| compound | symmetry | case | theory | remark | result |
|---|---|---|---|---|---|
| wurtzite beryllium oxide | P63mc | Li_Be-V_O pair, charge +1, atom: Be with 3 O at 1.54 to 1.55 Å, 2.1 Å from the defect | PBEsol ΔSCF on r²SCAN geometries | such values missed their lab check, which had only other elements | Be 1s core-level binding energy shift from the defect-free crystal 1.35 eV |
| HBr at the mono-F-terminated Si(111) surface, one F per topmost Si | - | not dissociated, surface concentration 0.87E14 cm-2 | HSE06-D3//r²SCAN+rVV10 | not checked against measurements; an idealized termination | energy of adsorption, negative when adsorption is favorable -0.14 eV |
| bare NiSi(010), in the setting Pnma, whose b is the shortest axis | - | surface Si atom (bonded to 4 Ni and Si, and to O of the adsorbate; level with the adsorbate-free surface's top heavy atom) beside intact adsorbed AlMe2(OiPr), coverage 0.44 per nm² | r²SCAN+rVV10 | the thin slab distorts; the surface is metastable, as it has a lower form; at best metastable, as a reacted form is lower | minimum Si–Ni bond length 2.26 angstrom; Si-Ni bond length (max) 2.38 angstrom; internuclear distance of the silicon-silicon bond 2.50 angstrom; Si–O bond length to the adsorbate 1.75 angstrom |
| paraguanajuatite (bismuth selenide) | - | Cu_Bi defect | DD-RSH-CAM | spin-orbit coupling matters here, and is left out; less sure for a partly filled d or f shell; this method missed its lab check | charge-state transition level (1-/2-) referenced to the VBM 0.42 eV; charge-state transition level (1-/2-) under the CBM 0.33 eV |
| As vacancy plus O close to the interface between Al2O3 and the cation-terminated (001) face of In0.5Ga0.5As | - | 2.0 Å from interface 1 into the In0.5Ga0.5As, whose upper (001) face is cation-terminated and abuts Al2O3 | TASK | one site in one model; includes a wider rearrangement of the stack; the same calculation in HSE06 missed its lab check | +1/-1 CTL relative to the In0.5Ga0.5As VBM 0.81 eV |
| reaction IrCp(CO)2* + O* → Ir(cyclo[CCHCHCHCH])(CO)2* + OH* on Ir(100) | - | - | rev-vdW-DF2 | - | d_TS(C-H), breaking bond 1.34 angstrom; TS H···O distance (bond formation) 1.32 angstrom; ν_imag of the transition state (magnitude, slab frozen) 1478 cm-1; total net Bader charge of the adsorbed species in the TS geometry -1.00 e; zero-point energy contribution to the forward activation barrier -0.14 eV |
| non-crystalline Al2O3 layer over a non-crystalline InGa3Zn2O8 underlayer | - | O atom (bonded to 2 Ga at 1.84 to 1.93 Å and 1 In at 2.16 Å; 1.5 Å from the defect's centre; 6.6 Å into the amorphous InGa3Zn2O8 from the interface) at an O vacancy (charge +2; 6.5 Å into the amorphous InGa3Zn2O8 from the interface) in a stack | PBEsol ΔSCF on HSE06 geometries | atoms' shifts narrowly missed their lab check; one small model of the interface; includes a wider rearrangement of the stack; atoms move off their sites | XPS binding-energy shift of O 1s from the same atom's defect-free value 0.44 eV; initial-state O 1s binding energy shift relative to the same atom in the defect-free structure 0.71 eV; final-state (screening) contribution to the O 1s binding energy shift relative to the same atom in the defect-free structure -0.27 eV |
| gas-phase conversion of Hf(OH)3Cl to Hf(OH)4 via protonolysis by H2O with release of HCl | - | - | ωB97X-D3(BJ) | - | internuclear separation of the reacting Hf–Cl bond in the first reactant 2.37 angstrom; Hf-Cl Mayer BO (reacting bond, reactant 1) 0.99; net charge on the Hf atom in reactant 1 by Hirshfeld partitioning 0.83 e; R_H–O (reacting bond in reactant 2) 0.96 angstrom; second-reactant Mayer bond order for the H–O bond that undergoes reaction 1.00 |
| GaP | - | substitutional Tc on the Ga site, charge 0, atom: Ga with 4 P at 2.36 to 2.38 Å, 3.9 Å from the defect | DFT-r2SCAN | - | ground-state Bader charge of Ga 0.78 e; defect-induced change in the Bader charge on gallium -0.02 e |
| elementary step CH3CH2I* → CH2CH2I* + H* on the Ru(0001) surface precovered by 1.9 chd nm⁻² | - | 1.59 nm² cell, chd: 1,3-cyclohexadiene | r²SCAN+rVV10//rev-vdW-DF2 | the same calculation in rev-vdW-DF2 missed its lab check on clean surfaces' barriers; only an estimate, as no saddle converged; a reactant or product has no intact minimum; the clean surface's cell may differ in width; the clean surface's value is doubtful; further bonds break past the saddle | ΔE_a,app (covered − clean), with gas-phase reference states 1.16 eV |
| bare Au(111) | - | ordered monolayer of the alkyne C6H10 (R-C≡CH → RCC* + ½ H2, R = butyl), 5.49 molecules per nm², 2 per cell | rev-vdW-DF2 | not checked against measurements; without the herringbone reconstruction | ΔE_rxn per molecule (vs uncoated surface + gas, negative if favourable) -0.03 eV; energy change per unit area on reaction of the gas with the uncoated surface (negative if energy is released) -0.2 eV/nm²; bare-surface work function Φ_0 5.48 eV |
| uncovered monoclinic ZrO2 (001) | - | etch step SF4(g) → 2 F (each on 2 Zr) + SF2 (on 1 O), with the surface's Zr-O parted (SF4 breaking its S-F bond), 1.07 nm² supercell | HSE06-D3(BJ)//r²SCAN+rVV10 | not checked against measurements; the surface is metastable, as it has a lower form | reaction energy from the separated reactants to the product -5.18 eV |